Within HSE06, a (10-10) film of FeCo$_{4}$Pt (thickness ≈ 10 Å, Mn substituted for the outermost Co) is found to have a calculated band gap of 0.00 eV.
Within PBEsol, a (110) slab of B2 OsAl (film thickness 6.4 Å) is found to have a work function of 4.97 eV.
A (001) slab of BaSr$_{2}$Pd (Cmcm) (film thickness 20.7 Å) was studied in WC, where its N(E) within ~0.2 eV of E$_{F}$ equals 0.729 states/eV per atom.
Neutral vanadium on the tungsten site in WTi$_{2}$VC$_{4}$ (R$\bar{3}$m) (32-atom simulation cell) was studied in optB88-vdW, where its N(E) within ~0.4 eV of E$_{F}$ equals 0.399 states/eV per atom.
Within mTASK, the (100) surface of orthorhombic TlO4Cl (Pnma) (9.3 Å film) is found to have an EA of 0.48 eV.
Within PBEsol, a (10-10) film of HfNbCSn (thickness ≈ 8 Å, Pb substituted for the outermost Sn) is found to have a work function of 3.73 eV.
A (110) slab of Ca$_{2}$ZnGa$_{6}$ (C2/m) (film thickness 20.1 Å) was studied in HSE06 (remark: doubtful: it includes the strain energy of another functional's geometry), where its surface energy per unit area equals 0.79 J m-2.
The point defect $\mathrm{Sc_{Ca}}$ in alpha-PbO2-type calcium chloride (1/8 substitution) was studied in r2SCAN+D3(BJ)-ATM, where its net spin magnetization integrated over the cell equals 1 μ_B and its max. atomic spin moment m$_{s}$ equals 0.735 μ_B.